Relaxed structures from a DFT study of interstitial N at the Si core of the Frank partial of vacancy type in SiC (P63mc)

They can include metastable forms and reference structures, such as a clean host or a free molecule. Learned potentials proposed many of the starting structures, and made any amorphous part.

The defect in the perfect supercell (C384NSi384, charge +3, net moment 1 μB), relaxed in r2SCAN:
769
Lattice="15.992 -20.1532 0 15.992 20.1532 0 0 0 12.3107" pbc="T T T"
C 10.662 -13.225 0.001
C 15.992 -13.227 0
C 21.322 -13.227 -0.001
Si 14.215 -12.592 0
C 14.215 -10.7 0
C 19.545 -10.701 0
Si 10.663 -10.075 0
Si 15.992 -10.076 0.001
Si 21.321 -10.079 0.001
C 15.992 -8.189 0
C 21.321 -8.189 0.001
Si 12.439 -7.556 0
Si 17.767 -7.557 0.002
Si 23.095 -7.561 0.001
C 12.439 -5.663 -0.001
C 17.768 -5.663 0.002
C 23.098 -5.663 0.004
Si 26.644 -5.055 0.005
Si 15.99 -5.039 0
Si 21.315 -5.04 0.003
C 15.99 -3.151 0.002
C 21.319 -3.151 0.005
C 26.686 -3.148 0.038
Si 14.213 -2.519 -0.001
Si 19.538 -2.519 0.003
Si 24.856 -2.513 0.008
C 30.21 -0.658 0.001
C 14.213 -0.626 -0.001
C 19.542 -0.625 0.003
C 24.87 -0.621 0.007
Si 15.99 -0.002 0.002
Si 21.315 0.002 0.005
C 15.99 1.886 0
C 21.32 1.888 0.003
C 26.647 1.905 0.001
Si 12.438 2.517 -0.001
Si 17.766 2.518 0.002
Si 23.093 2.524 0.004
Si 28.428 2.527 0.002
C 17.768 4.412 0
C 23.098 4.416 0.002
C 28.43 4.415 0.002
Si 21.32 5.039 0
Si 26.651 5.044 0.001
C 21.323 6.926 -0.001
Si 24.876 7.56 -0.001
C 8.88 9.446 -0.001
C 13.569 16.639 1.123
Si 15.105 -17.627 1.538
C 15.102 -15.739 1.538
Si 13.326 -15.109 1.539
Si 18.659 -15.111 1.536
C 13.326 -13.225 1.539
C 18.657 -13.226 1.538
Si 11.549 -12.592 1.539
Si 16.881 -12.593 1.538
C 11.55 -10.7 1.538
C 16.88 -10.701 1.539
C 22.21 -10.702 1.539
Si 7.998 -10.076 1.537
Si 13.327 -10.075 1.539
Si 18.656 -10.077 1.54
C 7.998 -8.188 1.536
C 13.327 -8.188 1.538
C 18.656 -8.189 1.54
C 23.986 -8.19 1.539
Si 9.775 -7.557 1.537
Si 15.104 -7.557 1.54
Si 20.431 -7.558 1.541
Si 25.758 -7.57 1.538
C 9.774 -5.663 1.536
C 15.103 -5.663 1.54
C 20.432 -5.663 1.542
C 25.763 -5.666 1.539
Si 8 -5.039 1.534
Si 13.326 -5.039 1.538
Si 18.653 -5.039 1.541
Si 23.976 -5.042 1.542
C 2.66 -3.151 1.533
C 7.998 -3.151 1.535
C 13.326 -3.151 1.538
C 18.654 -3.151 1.542
Si 6.224 -2.519 1.534
Si 11.55 -2.519 1.536
Si 16.876 -2.519 1.54
Si 22.195 -2.516 1.544
C 0.886 -0.618 1.54
C 6.22 -0.625 1.535
C 11.549 -0.625 1.537
C 16.878 -0.625 1.54
C 22.205 -0.623 1.545
Si 2.676 0.006 1.535
Si 8 0 1.536
Si 13.326 -0.002 1.539
Si 18.652 0 1.542
Si 23.973 0.009 1.547
Si 29.313 -0.003 1.548
C 2.666 1.89 1.537
C 7.996 1.887 1.536
C 13.326 1.886 1.538
C 18.655 1.887 1.541
C 23.984 1.892 1.544
C 29.318 1.877 1.54
Si 4.447 2.522 1.536
Si 9.774 2.518 1.537
Si 15.102 2.517 1.539
Si 20.43 2.52 1.542
Si 25.755 2.534 1.544
C 4.442 4.414 1.537
C 9.772 4.412 1.537
C 15.103 4.411 1.537
C 20.433 4.413 1.54
C 25.762 4.42 1.541
Si 7.995 5.035 1.536
Si 13.326 5.032 1.536
Si 18.656 5.035 1.538
Si 23.984 5.043 1.54
C 7.995 6.924 1.538
C 13.326 6.922 1.536
C 18.658 6.924 1.537
C 23.988 6.929 1.539
Si 11.549 7.548 1.536
Si 16.882 7.549 1.535
Si 6.218 7.556 1.538
Si 22.21 7.558 1.537
C 11.549 9.447 1.536
C 16.883 9.445 1.534
C 22.212 9.452 1.536
Si 7.992 10.07 1.539
Si 13.327 10.055 1.534
Si 18.662 10.069 1.535
C 13.331 11.963 1.527
C 18.661 11.961 1.533
Si 15.139 12.527 1.528
Si 20.441 12.593 1.534
C 15.166 14.43 1.515
C 20.436 14.49 1.533
Si 13.364 14.795 1.467
Si 18.666 15.11 1.53
Si 16.89 17.649 1.527
C 23.981 -3.148 1.55
Si 27.291 -2.389 1.623
C 27.497 -0.564 1.554
N 29.035 -2.773 2.015
C 15.997 -18.248 3.079
Si 17.778 -17.622 3.077
C 17.77 -15.734 3.076
Si 15.993 -15.11 3.077
C 10.661 -13.224 3.079
C 15.992 -13.225 3.077
C 21.322 -13.227 3.077
Si 14.215 -12.592 3.078
Si 19.545 -12.594 3.077
C 8.885 -10.7 3.076
C 14.215 -10.7 3.078
C 19.545 -10.701 3.078
Si 10.663 -10.075 3.077
Si 15.992 -10.076 3.079
Si 21.321 -10.078 3.079
C 10.662 -8.188 3.076
C 15.992 -8.189 3.078
C 21.321 -8.189 3.079
Si 7.111 -7.557 3.074
Si 12.44 -7.556 3.078
Si 17.768 -7.557 3.079
Si 23.095 -7.56 3.08
C 7.109 -5.663 3.073
C 12.439 -5.663 3.077
C 17.768 -5.663 3.08
C 23.098 -5.663 3.081
Si 5.336 -5.04 3.071
Si 10.663 -5.039 3.075
Si 15.99 -5.039 3.078
Si 21.315 -5.039 3.082
Si 26.639 -5.045 3.073
C 5.331 -3.151 3.071
C 10.662 -3.151 3.075
C 15.991 -3.151 3.079
C 21.317 -3.15 3.085
C 26.59 -3.146 3.135
Si 3.561 -2.517 3.069
Si 8.887 -2.519 3.073
Si 14.213 -2.519 3.077
Si 19.537 -2.519 3.081
Si 24.81 -2.509 3.115
C 3.555 -0.624 3.074
C 8.885 -0.625 3.074
C 14.214 -0.626 3.077
C 19.541 -0.625 3.081
C 24.86 -0.617 3.093
C 30.219 -0.563 3.119
Si 0.027 0.036 3.085
Si 5.337 0.001 3.074
Si 10.663 -0.001 3.076
Si 15.99 -0.002 3.079
Si 21.313 0.002 3.084
Si 26.62 0.043 3.114
C 5.331 1.888 3.075
C 10.661 1.887 3.075
C 15.991 1.887 3.078
C 21.32 1.889 3.082
C 26.645 1.91 3.089
Si 7.11 2.519 3.076
Si 12.438 2.517 3.077
Si 17.767 2.518 3.08
Si 23.093 2.525 3.084
Si 28.426 2.53 3.082
C 7.107 4.413 3.076
C 12.438 4.412 3.075
C 17.768 4.412 3.077
C 23.098 4.416 3.08
C 28.43 4.417 3.078
Si 5.331 5.039 3.075
Si 10.66 5.034 3.075
Si 15.991 5.033 3.076
Si 21.32 5.039 3.078
Si 26.65 5.045 3.08
C 10.661 6.924 3.076
C 15.992 6.923 3.075
C 21.323 6.926 3.077
Si 14.215 7.548 3.074
Si 8.883 7.553 3.076
Si 19.546 7.555 3.075
Si 24.875 7.561 3.077
C 14.216 9.447 3.073
C 19.548 9.45 3.074
C 8.883 9.45 3.077
Si 10.658 10.065 3.077
Si 15.998 10.055 3.077
Si 21.326 10.075 3.075
C 16 11.947 3.078
C 10.659 11.961 3.076
C 21.325 11.964 3.073
Si 12.431 12.567 3.082
Si 17.777 12.588 3.072
C 12.447 14.496 3.053
C 17.766 14.493 3.069
Si 15.994 15.098 3.076
C 15.946 17.006 3.053
Si 14.268 17.767 3.319
Si 15.106 -17.619 4.622
C 15.103 -15.733 4.617
Si 13.326 -15.108 4.618
Si 18.659 -15.111 4.616
C 13.326 -13.224 4.617
C 18.657 -13.225 4.616
Si 11.549 -12.591 4.617
Si 16.88 -12.593 4.616
C 11.55 -10.699 4.616
C 16.88 -10.701 4.617
C 22.21 -10.701 4.617
Si 7.998 -10.076 4.615
Si 13.327 -10.075 4.617
Si 18.656 -10.077 4.618
C 7.998 -8.188 4.613
C 13.327 -8.188 4.616
C 18.656 -8.189 4.618
C 23.987 -8.189 4.617
Si 9.775 -7.556 4.615
Si 15.104 -7.557 4.617
Si 20.431 -7.558 4.619
Si 25.759 -7.563 4.619
C 9.774 -5.663 4.614
C 15.104 -5.663 4.617
C 20.433 -5.663 4.62
C 25.766 -5.662 4.615
Si 7.999 -5.039 4.611
Si 13.327 -5.039 4.615
Si 18.653 -5.039 4.619
Si 23.977 -5.043 4.623
C 2.66 -3.152 4.603
C 7.998 -3.151 4.612
C 13.327 -3.151 4.616
C 18.654 -3.151 4.621
C 23.962 -3.152 4.643
Si 6.224 -2.518 4.609
Si 11.55 -2.519 4.613
Si 16.876 -2.519 4.618
Si 22.187 -2.517 4.631
C 0.891 -0.621 4.616
C 6.22 -0.625 4.612
C 11.55 -0.625 4.614
C 16.878 -0.626 4.618
C 22.201 -0.623 4.625
C 27.536 -0.609 4.628
Si 2.676 0.005 4.615
Si 8 0 4.613
Si 13.326 -0.002 4.616
Si 18.652 0 4.62
Si 23.97 0.01 4.633
C 2.666 1.89 4.614
C 7.996 1.887 4.614
C 13.326 1.886 4.615
C 18.655 1.887 4.619
C 23.983 1.894 4.624
C 29.314 1.91 4.628
Si 4.447 2.522 4.615
Si 9.774 2.518 4.615
Si 15.102 2.517 4.617
Si 20.43 2.52 4.621
Si 25.754 2.536 4.63
C 4.442 4.415 4.615
C 9.772 4.413 4.614
C 15.103 4.411 4.615
C 20.433 4.414 4.618
C 25.762 4.423 4.622
Si 7.996 5.037 4.614
Si 13.325 5.033 4.614
Si 18.656 5.035 4.616
Si 23.983 5.044 4.619
C 7.995 6.926 4.615
C 13.326 6.923 4.613
C 18.658 6.924 4.614
C 23.987 6.929 4.617
Si 16.882 7.549 4.614
Si 6.218 7.557 4.615
Si 11.549 7.551 4.614
Si 22.21 7.559 4.615
C 11.55 9.449 4.614
C 16.884 9.445 4.614
C 22.212 9.452 4.613
Si 7.993 10.073 4.617
Si 13.327 10.063 4.613
Si 18.662 10.071 4.612
C 13.328 11.96 4.611
C 18.66 11.963 4.61
Si 15.106 12.582 4.612
Si 20.44 12.594 4.612
C 15.103 14.486 4.606
C 20.435 14.49 4.609
Si 13.335 15.107 4.612
Si 18.663 15.11 4.609
Si 16.891 17.641 4.618
C 29.3 -3.146 4.681
Si 27.512 -2.499 4.662
Si 29.303 0.044 4.655
Si 5.336 -5.04 6.148
C 5.332 -3.151 6.146
Si 3.561 -2.517 6.146
Si 8.888 -2.519 6.15
C 14.217 9.447 6.149
C 15.994 11.961 6.147
C 21.325 11.964 6.149
Si 12.435 12.587 6.149
Si 17.774 12.591 6.149
C 12.435 14.488 6.138
C 17.77 14.489 6.146
Si 15.999 15.109 6.148
C 15.991 17.004 6.148
Si 15.997 -20.142 6.159
C 15.992 -18.261 6.155
Si 17.773 -17.628 6.155
C 17.769 -15.737 6.154
Si 15.993 -15.109 6.156
C 10.661 -13.222 6.157
C 15.992 -13.225 6.156
C 21.322 -13.227 6.154
Si 14.215 -12.592 6.156
Si 19.546 -12.594 6.155
C 8.885 -10.699 6.153
C 14.215 -10.7 6.155
C 19.545 -10.701 6.156
Si 10.663 -10.075 6.155
Si 15.992 -10.076 6.156
Si 21.321 -10.078 6.156
C 10.662 -8.188 6.153
C 15.992 -8.189 6.156
C 21.321 -8.189 6.157
Si 7.112 -7.558 6.152
Si 12.44 -7.556 6.155
Si 17.768 -7.557 6.157
Si 23.095 -7.561 6.158
C 7.11 -5.663 6.15
C 12.439 -5.663 6.154
C 17.768 -5.663 6.158
C 23.097 -5.665 6.16
Si 10.663 -5.039 6.152
Si 15.99 -5.039 6.156
Si 21.315 -5.04 6.16
Si 26.647 -5.042 6.158
C 10.663 -3.151 6.152
C 15.991 -3.151 6.157
C 21.313 -3.151 6.167
C 26.639 -3.149 6.179
Si 14.213 -2.519 6.154
Si 19.535 -2.519 6.162
Si 24.857 -2.514 6.174
C 3.557 -0.625 6.151
C 8.885 -0.625 6.151
C 14.213 -0.626 6.155
C 19.54 -0.625 6.16
C 24.87 -0.621 6.165
C 30.206 -0.617 6.169
Si 5.337 0.001 6.151
Si 10.663 -0.001 6.153
Si 15.989 -0.002 6.157
Si 21.312 0.002 6.164
Si 26.639 0.013 6.173
C 5.332 1.888 6.152
C 10.661 1.887 6.153
C 15.99 1.886 6.155
C 21.319 1.889 6.16
C 26.649 1.896 6.164
Si 7.11 2.52 6.153
Si 12.438 2.517 6.154
Si 17.766 2.518 6.157
Si 23.092 2.525 6.163
Si 28.422 2.538 6.167
C 7.107 4.413 6.153
C 12.437 4.412 6.153
C 17.768 4.412 6.155
C 23.098 4.417 6.159
C 28.427 4.423 6.159
Si 5.332 5.039 6.153
Si 10.66 5.035 6.152
Si 15.991 5.033 6.153
Si 21.32 5.039 6.156
Si 26.65 5.048 6.159
C 10.661 6.924 6.153
C 15.992 6.922 6.152
C 21.323 6.927 6.154
Si 14.216 7.55 6.151
Si 8.883 7.555 6.153
Si 19.546 7.555 6.152
Si 24.875 7.561 6.155
C 8.884 9.451 6.154
C 19.548 9.45 6.15
Si 10.659 10.07 6.154
Si 15.995 10.067 6.15
Si 21.326 10.075 6.152
C 10.66 11.963 6.153
Si 14.22 17.645 6.2
Si 15.104 -17.626 7.695
C 15.103 -15.737 7.694
Si 13.326 -15.108 7.697
Si 18.659 -15.113 7.692
C 13.326 -13.224 7.696
C 18.657 -13.226 7.694
Si 11.549 -12.591 7.695
Si 16.881 -12.593 7.694
C 11.55 -10.699 7.694
C 16.88 -10.701 7.695
C 22.21 -10.702 7.694
Si 7.998 -10.076 7.692
Si 13.327 -10.075 7.695
Si 18.656 -10.077 7.695
C 7.998 -8.189 7.69
C 13.327 -8.188 7.693
C 18.656 -8.189 7.695
C 23.986 -8.19 7.695
Si 9.776 -7.557 7.692
Si 15.104 -7.557 7.695
Si 20.431 -7.559 7.697
Si 25.76 -7.563 7.693
C 9.775 -5.663 7.691
C 15.103 -5.663 7.695
C 20.433 -5.664 7.699
C 25.763 -5.664 7.696
Si 8.001 -5.039 7.688
Si 13.326 -5.039 7.693
Si 18.653 -5.039 7.697
Si 23.981 -5.04 7.699
C 2.673 -3.152 7.683
C 8 -3.151 7.688
C 13.326 -3.151 7.694
C 18.653 -3.151 7.7
C 23.981 -3.151 7.709
C 29.308 -3.158 7.694
Si 6.227 -2.518 7.684
Si 11.55 -2.519 7.691
Si 16.876 -2.519 7.696
Si 22.201 -2.517 7.704
Si 27.531 -2.514 7.71
C 0.892 -0.624 7.691
C 6.222 -0.625 7.689
C 11.549 -0.626 7.692
C 16.877 -0.626 7.696
C 22.206 -0.624 7.701
C 27.539 -0.621 7.704
Si 2.674 0.004 7.69
Si 8 0 7.691
Si 13.326 -0.002 7.694
Si 18.652 -0.001 7.698
Si 23.977 0.005 7.704
Si 29.313 0.014 7.704
C 2.666 1.889 7.692
C 7.997 1.887 7.691
C 13.325 1.886 7.693
C 18.654 1.887 7.696
C 23.984 1.891 7.7
C 29.316 1.894 7.699
Si 4.446 2.522 7.692
Si 9.774 2.518 7.692
Si 15.102 2.517 7.695
Si 20.429 2.521 7.698
Si 25.757 2.528 7.702
C 4.442 4.414 7.692
C 9.772 4.412 7.691
C 15.103 4.411 7.692
C 20.433 4.414 7.695
C 25.763 4.418 7.698
Si 7.996 5.036 7.691
Si 13.325 5.033 7.691
Si 18.655 5.036 7.693
Si 23.984 5.043 7.696
C 7.995 6.925 7.692
C 13.326 6.922 7.69
C 18.658 6.924 7.692
C 23.988 6.928 7.694
Si 6.218 7.557 7.693
Si 11.549 7.552 7.691
Si 16.882 7.551 7.69
Si 22.211 7.558 7.692
C 11.55 9.449 7.691
C 16.883 9.448 7.687
C 22.213 9.452 7.69
Si 7.993 10.072 7.694
Si 13.327 10.065 7.687
Si 18.662 10.071 7.689
C 13.328 11.959 7.683
C 18.661 11.962 7.686
Si 15.106 12.586 7.684
Si 20.44 12.593 7.688
C 15.104 14.487 7.681
C 20.439 14.489 7.686
Si 13.327 15.102 7.678
Si 18.667 15.111 7.683
Si 16.898 17.637 7.681
C 15.992 -18.264 9.232
Si 17.773 -17.63 9.231
C 17.769 -15.739 9.232
Si 15.993 -15.111 9.232
C 10.661 -13.224 9.234
C 15.992 -13.226 9.233
C 21.322 -13.227 9.232
Si 14.215 -12.592 9.233
Si 19.545 -12.595 9.232
C 8.885 -10.7 9.231
C 14.215 -10.7 9.233
C 19.545 -10.701 9.233
Si 10.663 -10.075 9.233
Si 15.992 -10.076 9.234
Si 21.32 -10.079 9.234
C 10.662 -8.188 9.231
C 15.992 -8.189 9.233
C 21.321 -8.189 9.234
Si 7.113 -7.558 9.229
Si 12.44 -7.556 9.233
Si 17.767 -7.557 9.235
Si 23.095 -7.56 9.234
C 7.113 -5.664 9.227
C 12.439 -5.663 9.232
C 17.767 -5.664 9.236
C 23.098 -5.664 9.238
Si 5.341 -5.041 9.223
Si 10.663 -5.039 9.23
Si 15.99 -5.039 9.234
Si 21.317 -5.04 9.237
Si 26.649 -5.044 9.232
C 5.342 -3.152 9.223
C 10.662 -3.151 9.23
C 15.99 -3.151 9.235
C 21.321 -3.151 9.242
Si 3.577 -2.517 9.215
Si 8.887 -2.519 9.228
Si 14.213 -2.519 9.232
Si 19.54 -2.519 9.238
Si 24.869 -2.516 9.242
C 3.559 -0.625 9.227
C 8.885 -0.625 9.229
C 14.213 -0.626 9.233
C 19.542 -0.625 9.237
C 24.873 -0.623 9.241
C 30.209 -0.625 9.235
Si 0.007 0.007 9.228
Si 5.338 0.002 9.228
Si 10.663 -0.001 9.231
Si 15.989 -0.002 9.235
Si 21.315 0.001 9.238
Si 26.643 0.009 9.238
C 5.332 1.888 9.23
C 10.661 1.887 9.231
C 15.99 1.886 9.233
C 21.319 1.888 9.237
C 26.65 1.892 9.239
Si 7.11 2.519 9.231
Si 12.438 2.517 9.232
Si 17.766 2.518 9.235
Si 23.093 2.524 9.238
Si 28.426 2.527 9.237
C 7.107 4.413 9.23
C 12.438 4.411 9.23
C 17.768 4.412 9.233
C 23.098 4.416 9.235
C 28.429 4.416 9.236
Si 5.331 5.038 9.23
Si 10.66 5.034 9.229
Si 15.991 5.032 9.23
Si 21.32 5.039 9.233
Si 26.651 5.045 9.235
C 10.66 6.923 9.23
C 15.993 6.921 9.229
C 21.323 6.926 9.232
Si 14.216 7.547 9.227
Si 8.883 7.553 9.231
Si 19.547 7.554 9.229
Si 24.876 7.561 9.232
C 8.883 9.45 9.232
C 14.219 9.443 9.223
C 19.549 9.449 9.227
Si 10.658 10.067 9.23
Si 15.996 10.064 9.224
Si 21.327 10.074 9.229
C 10.659 11.96 9.23
C 15.997 11.958 9.221
C 21.327 11.963 9.226
Si 12.434 12.577 9.216
Si 17.777 12.588 9.223
C 12.434 14.476 9.208
C 17.775 14.486 9.222
Si 16.005 15.105 9.213
C 16.002 17 9.215
Si 14.23 17.639 9.185
C 26.651 -3.151 9.252
C 29.315 -3.174 10.701
Si 13.334 15.079 10.724
Si 16.939 17.638 10.723
Si 15.106 -17.628 10.77
C 15.103 -15.739 10.772
Si 13.327 -15.11 10.773
Si 18.658 -15.113 10.77
C 13.327 -13.226 10.773
C 18.657 -13.227 10.771
Si 11.55 -12.592 10.772
Si 16.88 -12.594 10.771
C 11.55 -10.7 10.771
C 16.88 -10.701 10.772
C 22.21 -10.702 10.772
Si 7.998 -10.076 10.77
Si 13.327 -10.075 10.773
Si 18.656 -10.077 10.773
C 7.998 -8.189 10.768
C 13.327 -8.188 10.771
C 18.656 -8.189 10.773
C 23.986 -8.19 10.772
Si 9.776 -7.557 10.77
Si 15.103 -7.557 10.773
Si 20.431 -7.559 10.774
Si 25.758 -7.566 10.768
C 9.775 -5.663 10.769
C 15.103 -5.663 10.773
C 20.432 -5.664 10.775
C 25.765 -5.661 10.775
Si 8 -5.039 10.767
Si 13.326 -5.039 10.771
Si 18.653 -5.039 10.774
Si 23.981 -5.043 10.775
C 2.695 -3.157 10.753
C 7.998 -3.151 10.768
C 13.326 -3.151 10.771
C 18.654 -3.151 10.776
C 23.991 -3.152 10.783
Si 6.226 -2.519 10.766
Si 11.55 -2.519 10.769
Si 16.876 -2.519 10.773
Si 22.203 -2.517 10.78
Si 27.542 -2.504 10.776
C 0.895 -0.626 10.766
C 6.22 -0.625 10.768
C 11.549 -0.626 10.77
C 16.878 -0.626 10.773
C 22.207 -0.624 10.777
C 27.54 -0.618 10.784
Si 2.678 0.005 10.766
Si 8 -0.001 10.769
Si 13.326 -0.002 10.772
Si 18.652 -0.001 10.775
Si 23.976 0.006 10.775
Si 29.312 0.01 10.767
C 2.667 1.889 10.769
C 7.996 1.887 10.769
C 13.325 1.886 10.771
C 18.655 1.887 10.774
C 23.984 1.891 10.777
C 29.32 1.887 10.777
Si 4.447 2.522 10.769
Si 9.774 2.518 10.77
Si 15.102 2.517 10.772
Si 20.43 2.52 10.775
Si 25.756 2.533 10.772
C 4.442 4.414 10.77
C 9.772 4.412 10.769
C 15.103 4.411 10.77
C 20.433 4.413 10.773
C 25.762 4.42 10.773
Si 7.996 5.035 10.769
Si 13.326 5.032 10.768
Si 18.656 5.035 10.771
Si 23.984 5.043 10.773
C 7.995 6.924 10.77
C 13.327 6.922 10.768
C 18.659 6.923 10.769
C 23.988 6.928 10.772
Si 11.548 7.548 10.768
Si 16.883 7.548 10.766
Si 6.218 7.556 10.77
Si 22.211 7.558 10.77
C 11.549 9.445 10.768
C 16.885 9.443 10.762
C 22.212 9.452 10.768
Si 7.993 10.071 10.771
Si 13.329 10.051 10.76
Si 18.663 10.068 10.765
C 13.333 11.944 10.751
C 18.665 11.958 10.761
Si 15.111 12.573 10.756
Si 20.444 12.591 10.764
C 15.11 14.477 10.755
C 20.445 14.486 10.762
Si 18.679 15.105 10.754
Si 14.37 17.652 12.061
C 12.419 14.428 12.244
C 15.99 -18.267 12.309
Si 17.774 -17.63 12.308
C 17.768 -15.74 12.309
Si 15.993 -15.112 12.309
Si 19.546 -12.595 12.309
C 8.885 -10.7 12.309
C 10.662 -8.188 12.309
Si 7.112 -7.558 12.307
C 7.11 -5.664 12.306
Si 5.338 -5.041 12.304
Si 10.663 -5.039 12.308
C 5.334 -3.152 12.306
C 10.662 -3.151 12.308
Si 3.565 -2.518 12.303
Si 8.887 -2.519 12.306
C 3.555 -0.625 12.306
C 8.885 -0.625 12.307
Si 0.016 0.009 12.308
Si 5.337 0.001 12.307
Si 10.663 -0.001 12.309
Si 26.628 0.036 12.3
C 5.331 1.888 12.308
C 10.661 1.887 12.308
Si 7.11 2.519 12.308
C 7.107 4.413 12.308
C 12.438 4.411 12.308
Si 5.331 5.038 12.308
Si 10.66 5.033 12.308
Si 15.991 5.033 12.308
C 10.66 6.923 12.308
C 15.993 6.922 12.307
Si 14.216 7.546 12.306
Si 8.881 7.551 12.308
Si 19.546 7.554 12.307
C 14.217 9.445 12.304
C 19.547 9.45 12.306
Si 10.654 10.055 12.307
Si 16 10.052 12.3
Si 21.326 10.074 12.308
C 10.65 11.947 12.307
C 16.005 11.944 12.291
C 21.325 11.963 12.306
Si 12.424 12.526 12.275
Si 17.787 12.579 12.299
C 17.791 14.477 12.294
Si 16.032 15.08 12.274
C 16.07 16.979 12.266
